Simulation summary

β-Si₃N₄(0001) with surface densities of 6.0 nm⁻² for NH₂ and 6.0 nm⁻² for NH, gain peak (mostly the bend of NH bonded to two Si; the lower in wavenumber of 2 such) in the infrared difference spectrum (after less before, reacting groups only, field normal to the surface, 20 cm-1 line width) of the step Ru(dmbd)(CO)3 → Ru(dmbd)(CO)2* + CO (dmbd = 2,3-dimethylbutadiene), 1.5 nm² cell by r²SCAN+rVV10 (remark: such values missed their lab check in r2SCAN+rVV10; the product may have lower forms) → harmonic wavenumber 1156 cm-1
Q³ α-cristobalite SiO₂(101) surface (4.9 SiOH nm⁻²), band of the O-H stretch of hydrogen-bonded OH bonded to Si (one mode per cell) at the reacting site after the step O-SiMe3* + AlCl3 → O-AlCl2* + SiMe3Cl (earlier: SiMe3(NMe2) binds at O-H and loses NMe2 as HNMe2), 1.6 nm² cell by r²SCAN+rVV10 (remark: such values missed their lab check in r2SCAN+rVV10; the product may have lower forms) → harmonic wavenumber 3609 cm-1, harmonic wavenumber with D in place of H 2628 cm-1
germanium, F–Al defect pair (Fᵢ–Al_Ge), at the measured lattice, charge 0, C1 but nearly Cs symmetry, local vibrational mode: the 2nd highest of 4, an asymmetric Ge-Al-Ge stretch by RPBE (remark: the cell may be too small) → harmonic wavenumber (64-site cell, one k-point) 407 cm-1
Mo(110) (clean), band of the symmetric Mo-Si stretch of SiH bonded to four Mo (one mode per cell) at the reacting site after the step SiH2Cl* → SiH2* + Cl* (earlier: SiH2Cl2 dissociates at its bond to Cl), 1.1 nm² cell by rev-vdW-DF2 (remark: such values missed their lab check in r2SCAN+rVV10; the product may have lower forms) → harmonic wavenumber 365 cm-1
4H-silicon carbide, F–Mg defect pair (Fᵢ–Mg_Si), 4H polytype, charge -1, C1 but nearly Cs symmetry, local vibrational mode: the 2nd highest of 6 found about its light atoms, mostly of atoms other than the defect's F and Mg by HSE06 at r²SCAN's lattice (remark: the structure changed as it relaxed; further local modes may be missing; may lie within the host's longitudinal optical band) → harmonic wavenumber 1000 cm-1
hydroxylated (001) face of monoclinic-phase HfO₂ with bridge-bonded OH at an areal density of 7.6 nm⁻², band of the antisymmetric Hf-O stretch of O bonded to three Hf (mixed with the symmetric Hf-O stretch of OH bonded to two Hf; the 3rd highest in wavenumber of 3 such; one mode per cell) at the reacting site after the step O-H* + HfCl4 → O-HfCl3* + HCl, 1.1 nm² cell by PBEsol (remark: such values missed their lab check in r2SCAN+rVV10; the product may have lower forms; less sure, as it couples to atoms that were held) → harmonic wavenumber 490 cm-1
hydroxylated α-Al₂O₃(0001) surface with 15.3 bridging OH groups per nm², band of the bend of OH bonded to two Al (one mode per cell) at the reacting site before the step O-MoCl4* + H2O → O-MoCl3(OH)* + HCl (earlier: MoCl5 binds at O-H and loses Cl as HCl), 1.4 nm² cell by r²SCAN+rVV10 (remark: such values missed their lab check in r2SCAN+rVV10) → harmonic wavenumber 880 cm-1, harmonic wavenumber with D in place of H 706 cm-1
rutile titanium dioxide (P4₂/mnm, No. 136), H–Al defect pair (Hᵢ–Al_Ti), charge 0, C1 symmetry, local vibrational mode: the 2nd highest of 2, a bend or wag of H across its bond to O by PBEsol at r²SCAN's lattice (remark: the perfect host has unstable modes in r2SCAN) → harmonic wavenumber 1020 cm-1
amorphous InGaZnO₄ with 6.9 OH/nm², band of the O-H stretch of OH bonded to Ga (one mode per cell) at the reacting site before the step O-SnMe3* + H2O → O-SnMe2(OH)* + CH4 (earlier: SnMe4 binds at O-H and loses Me as CH4), 1.2 nm² cell by PBEsol (remark: such values missed their lab check in r2SCAN+rVV10; one small patch, and a learned potential made the glass) → harmonic wavenumber 3720 cm-1
Ta(110) (clean), band of the bend of CH bonded to two C and Ta (the lower in wavenumber of 2 such; one mode per cell) at the reacting site after the step RuCp2 → Ru(C5H5)* + C5H5*, 1.2 nm² cell by r²SCAN+rVV10 (remark: such values missed their lab check in r2SCAN+rVV10; the product may have lower forms) → harmonic wavenumber 599 cm-1, harmonic wavenumber with D in place of H 433 cm-1
adsorbate-free Si(001)-(2x1), band of the Si-H stretch of SiH3 bonded to C (the lower in wavenumber of 2 such; 2 modes per cell) at the reacting site after the step SiH4(g) → SiH3* + H* (at the two atoms of one dimer (bare Si and bare C)), 2.4 nm² cell by PBEsol (remark: another conformer than in r2SCAN+rVV10; the product may have lower forms) → harmonic wavenumber (intensity-weighted mean) 2122 cm-1
Al(111) (clean), band of the skeletal bend at C bonded to Mo and O (mixed with the skeletal bend at Mo bonded to three Al and five C; the highest in wavenumber of 4 such; 3 modes per cell) at the reacting site after the step Mo(CO)6 → Mo(CO)5* + CO*, 1.1 nm² cell by PBEsol (remark: such values missed their lab check in r2SCAN+rVV10; the product may have lower forms) → harmonic wavenumber (intensity-weighted mean) 586 cm-1